Computed values

Formula  Case  Method  Remark  298 K reaction entropy at 1 bar [J/(mol K)]  Vibrational zero-point term in Δ_rH [kJ mol⁻¹]
the gas-phase protolysis MoCl4 + HI → MoCl3I + HCl  -  ωB97X-D3(BJ)  -  6.5  2.3
gas-phase abstraction Ru(PhEt)(chd) + H → Ru(cyclo[C(CH2CH2)CHCHCHCHCH])(chd) + H2  PhEt: ethylbenzene, chd: 1,3-cyclohexadiene  ωB97X-D3(BJ)  -  21.0  -12.7
abstraction reaction TaI5 + SiH3 → TaI4 + SiH3I in the gas phase  -  ωB97X-D3(BJ)  -  21.2  9.0
the gas-phase insertion NbCl5 + SiCl2 → Nb(SiCl3)Cl4  -  ωB97X-D3(BJ)  -  -171.2  6.3
bimolecular gas-phase exchange SiHCl3 + SiH(CH3)3 → SiH2Cl2 + SiCl(CH3)3  -  ωB97X-D3(BJ)  -  3.7  0.0
reaction of In(CH3)3 with CH3OH to form In(CH3O)(CH3)2 and CH4 in the gas phase  -  ωB97X-D3(BJ)  -  -27.9  0.3
gas-phase reaction CoCp2 + Si(NH2)4 → Co(NHSi(NH2)3)Cp + CpH  second reactant: a molecular model of an amino group; surface modeled: silicon nitride  ωB97X-D3(BJ)  the new group bends back onto the metal, which a surface may not allow; a ground state's spin is unsure  43.4  -2.7
bimolecular gas-phase exchange B(CH3)3 + BH3 → BH(CH3)2 + BH2CH3  -  ωB97X-D3(BJ)  -  29.5  3.3
gas-phase reaction Al(CH3CH(CH3)O)(CH3)2 + Si(O)(OSiH3)2 → Al(OSi(CH3)(OSiH3)2)(CH3CH(CH3)O)(CH3)  second reactant: a molecular model of a silanone, which is an Si=O; surface modeled: silica  ωB97X-D3(BJ)  the new group bends back onto the metal, which a surface may not allow  -242.1  15.3
reaction of SiH(CH3)3 with CH3OH to form SiH(CH3)2(OCH3) and CH4 in the gas phase  -  ωB97X-D3(BJ)  -  -8.1  -2.1
vapor-phase oxidative addition (OA) step MoCl4 + NH3 → MoH(NH2)Cl4  -  ωB97X-D3(BJ)  a species has a lower, rearranged form  -158.4  2.7
bimolecular gas-phase addition step BCl3 + MoO2Cl2 → MoO(BCl2O)Cl3  -  ωB97X-D3(BJ)  -  -166.8  4.9
reaction of TaF5 with H2O2 to form Ta(OOH)F4 and HF in the gas phase  -  ωB97X-D3(BJ)  -  -14.1  -4.2
bimolecular gas-phase exchange Rh(CH2CHCH2)(CO)2 + Al(CH3)3 → Rh(CH3)(CO)2 + Al(CH2CHCH2)(CH3)2  -  ωB97X-D3(BJ)  -  24.5  -1.1
the gas-phase ligand exchange TiCl4 + Si2H6 → TiHCl3 + SiH3SiH2Cl  -  ωB97X-D3(BJ)  -  32.2  -1.7
bimolecular gas-phase exchange Ni(CH2CHCH2)2 + Si2H6 → NiH(CH2CHCH2) + CH2CHCH2SiH2SiH3  -  ωB97X-D3(BJ)  -  48.3  -1.8
bimolecular gas-phase exchange In(CH3)3 + SiH2Cl2 → In(CH3)2Cl + SiH2ClCH3  -  ωB97X-D3(BJ)  -  -5.6  4.5
gas-phase reaction MoOCl4 + cyclo[OSiH2OSiH2OSiH2] → MoO(OSiH2OSiH2OSiH2Cl)Cl3  second reactant: a molecular model of a siloxane ring of three Si; surface modeled: silica  ωB97X-D3(BJ)  the new group bends back onto the metal, which a surface may not allow  -165.0  4.1
the gas-phase reaction MoOCl4 + Si(OCH3)(OSiH3)3 → MoO(OSi(OSiH3)3)Cl3 + CH3Cl  second reactant: a molecular model of a methoxy group; surface modeled: silica  ωB97X-D3(BJ)  the new group bends back onto the metal, which a surface may not allow  -51.5  -0.2
bimolecular gas-phase exchange AlF3 + Zn(C2H5)2 → Al(C2H5)F2 + Zn(C2H5)F  -  ωB97X-D3(BJ)  -  12.0  0.6
bimolecular gas-phase addition step BH3 + MoO2I2 → MoH(O)(BH2O)I2  -  ωB97X-D3(BJ)  -  -129.5  10.3
reaction IrCl(CO)3(g) + SiH4(g) → Ir(SiH3)(CO)3(g) + HCl(g)  -  ωB97X-D3(BJ)  -  13.2  -2.8
the gas-phase protolysis SiHCl3 + HN(CH3)2 → SiCl3N(CH3)2 + H2  -  ωB97X-D3(BJ)  -  -40.5  -20.8
bimolecular gas-phase exchange YCl3 + Al(CH3)3 → Y(CH3)Cl2 + Al(CH3)2Cl  -  ωB97X-D3(BJ)  -  29.7  -3.4